DFT results

Calculations on BaPbP (P4/nmm) with DFT-r2SCAN yield a lowest E_f (antisite pair) of 1.85 eV.

With DFT-PBEsol, we obtain for TiAg3 (P4/nmm) (elements: metals) a lowest E_f (antisite pair) of 1.46 eV.

With DFT-r2SCAN, we obtain for Li2PtGe2 (I41/amd) (remark: another defect is cheaper) a lowest E_f (antisite pair) of 1.09 eV.

With DFT-HSE06, we obtain for ordered HgGe0.5Si0.5P2 (I-4) a lowest E_f (antisite pair) of 0.03 eV.